{"compound": "copper scandium oxide Cu2ScO4", "space_group": "C2/c, monoclinic", "system": "(11-1) slab, O-terminated, with ScO beneath, from the bulk band edges", "method": "r²SCAN", "electron affinity χ [eV]": 5.06}
{"compound": "(110) SbS2 surface", "space_group": "C2/m, monoclinic", "system": "Sb-terminated, with SbS beneath, from the bulk band edges", "method": "HSE06", "electron affinity χ [eV]": 3.46}
{"compound": "(011) LiB6C surface", "space_group": "Amm2, orthorhombic", "system": "terminated by 2 C, with Li beneath, from the bulk band edges", "method": "HSE06", "electron affinity χ [eV]": 3.63}
{"compound": "barium manganese fluoride BaMn2F6", "space_group": "P-31m, trigonal", "system": "(10-10) slab, terminated by half a layer of BaF2, with Mn beneath, from the bulk band edges", "method": "r²SCAN+U", "electron affinity χ [eV]": 2.14}
{"compound": "InGaSb2", "space_group": "I-42d", "system": "(110) surface, ending in Sb over InGa, from the bulk band edges", "method": "HSE06", "electron affinity χ [eV]": 4.22}
{"compound": "(0001) Ge2TeSe surface", "space_group": "R-3m, rhombohedral", "system": "terminated by half a layer of Ge, with Se beneath, from the bulk band edges", "method": "r²SCAN", "electron affinity χ [eV]": 3.97}
{"compound": "(100) DyMoO4Cl surface", "space_group": "C2/m, monoclinic", "system": "O-terminated, with Cl and Mo beneath, from the bulk band edges", "method": "HSE06", "remark": "4f levels left out", "electron affinity χ [eV]": 5.88}
{"compound": "LiMn2O4 (lithium manganese oxide)", "space_group": "C2/m, monoclinic", "system": "(110) slab, terminated by half a layer of Mn, with Li beneath, from the bulk band edges", "method": "HSE06", "electron affinity χ [eV]": 2.63}
{"compound": "(0001) Sr3Co(CN)3 surface", "space_group": "P63/m, hexagonal", "system": "Sr3Co(CN)3-terminated, with Sr3Co(CN)3 beneath, from the bulk band edges", "method": "HSE06", "electron affinity χ [eV]": 1.13}
{"compound": "Ca5Ga2Sb6", "space_group": "Pbam", "system": "(010) surface, ending in Sb over Sb and Ca, from the bulk band edges", "method": "HSE06", "electron affinity χ [eV]": 3.61}
{"compound": "iron aluminum fluoride FeAlF5", "space_group": "Immm, orthorhombic", "system": "(011) slab, F-terminated, with AlF beneath, from the bulk band edges", "method": "r²SCAN+U", "electron affinity χ [eV]": 5.97}
{"compound": "potassium sodium iron oxide KNa2FeO3", "space_group": "Pnma, orthorhombic", "system": "(100) slab, terminated by half a layer of Na4O2, with KFeO beneath, from the bulk band edges", "method": "r²SCAN+U", "electron affinity χ [eV]": 0.15}
{"compound": "indium aluminum nitride In2AlN3", "space_group": "Cmc21, orthorhombic", "system": "(310) slab, N-terminated, with In beneath, from the bulk band edges", "method": "r²SCAN", "electron affinity χ [eV]": 4.30}
{"compound": "(001) ZnInGaTeSe3 surface", "space_group": "P1, triclinic", "system": "terminated by half a layer of Ga, with Te beneath, from the bulk band edges", "method": "HSE06", "electron affinity χ [eV]": 3.83}
{"compound": "(111) Zn2Ge3O8 surface", "space_group": "C2/m, monoclinic", "system": "O-terminated, with GeO beneath, from the bulk band edges", "method": "HSE06", "electron affinity χ [eV]": 4.15}
{"compound": "Ti3Pt4Bi2Sb2", "space_group": "I-42m", "system": "(110) surface, ending in TiPt2Sb2 over Pt, from the bulk band edges", "method": "HSE06", "electron affinity χ [eV]": 3.90}
{"compound": "MgAl2S4", "space_group": "R-3m", "system": "(0001) surface, ending in S over Al, from the bulk band edges", "method": "r²SCAN+rVV10", "electron affinity χ [eV]": 3.15}
{"compound": "CuHg2AlTe4", "space_group": "Pmn21", "system": "(100) surface, ending in Hg2Te2 over CuAlTe2, from the bulk band edges", "method": "r²SCAN+rVV10", "electron affinity χ [eV]": 4.34}
{"compound": "barium manganese tin oxide Ba3MnSn2O9", "space_group": "P-3m1, trigonal", "system": "(0001) slab, terminated by half a layer of Mn, with BaO3 beneath, from the bulk band edges", "method": "r²SCAN+U", "electron affinity χ [eV]": 3.45}
{"compound": "Gd2Si2O7 (gadolinium pyrosilicate)", "space_group": "Pnma, orthorhombic", "system": "(210) slab, O-terminated, with O beneath, from the bulk band edges", "method": "r²SCAN", "electron affinity χ [eV]": 2.92}
{"compound": "(001) Na2Cu2Si4O11 surface", "space_group": "P-1, triclinic", "system": "O-terminated, with Cu beneath, from the bulk band edges", "method": "HSE06", "electron affinity χ [eV]": 3.06}
{"compound": "(001) CuAu-ordered Ga2SbAs surface", "space_group": "P-4m2, tetragonal", "system": "terminated by half a layer of Ga, with Sb beneath, from the bulk band edges", "method": "r²SCAN+rVV10", "electron affinity χ [eV]": 4.14}
{"compound": "(110) cubic barium zirconate surface", "space_group": "Pm-3m, cubic", "system": "terminated by half a layer of O, with BaZrO beneath, from the bulk band edges", "method": "r²SCAN", "electron affinity χ [eV]": 2.52}
{"compound": "(101) NbP2S8 surface", "space_group": "P-4n2, tetragonal", "system": "terminated by S (out of PS), with P beneath, from the bulk band edges", "method": "HSE06", "electron affinity χ [eV]": 3.73}
{"compound": "CuCrO2 (cuprous chromite)", "space_group": "P63/mmc, hexagonal", "system": "(10-10) slab, CuO2-terminated, with 2 Cr beneath, from the bulk band edges", "method": "HSE06", "electron affinity χ [eV]": 2.54}
{"compound": "(11-1) RbMnF4·H2O surface", "space_group": "C2/c, monoclinic", "system": "H-terminated, with Rb beneath, from the bulk band edges", "method": "HSE06", "electron affinity χ [eV]": 2.75}
{"compound": "(010) C12H8Br2FeN4 surface", "space_group": "Pnnm, orthorhombic", "system": "N-terminated, with H beneath, from the bulk band edges", "method": "r²SCAN+rVV10", "electron affinity χ [eV]": 4.37}
{"compound": "copper gallium aluminum sulfide Cu2GaAlS4", "space_group": "I-4, tetragonal", "system": "(101) slab, S-terminated, with Al, S and Ga beneath, from the bulk band edges", "method": "HSE06", "electron affinity χ [eV]": 3.63}
{"compound": "(20-1) ZnSiAsP surface", "space_group": "Cc, monoclinic", "system": "SiAs-terminated, with ZnP beneath, from the bulk band edges", "method": "r²SCAN", "electron affinity χ [eV]": 4.00}
{"compound": "strontium aluminum oxide Sr2Al6O11", "space_group": "Pnnm, orthorhombic", "system": "(001) slab, terminated by 2 O (out of AlO4), with Al2O2 beneath, from the bulk band edges", "method": "r²SCAN", "electron affinity χ [eV]": 1.97}
{"compound": "Mn3(PO4)2", "space_group": "P21/c", "system": "(10-4) surface, ending in O over O, from the bulk band edges", "method": "r²SCAN+U", "electron affinity χ [eV]": 3.27}
{"compound": "nickel scandium chloride NiSc7Cl12", "space_group": "R-3, rhombohedral", "system": "(10-10) slab, Cl-terminated, with Cl, Cl, half a layer of Sc, ScCl, Cl, ScCl and NiSc beneath, from the bulk band edges", "method": "r²SCAN", "electron affinity χ [eV]": 3.56}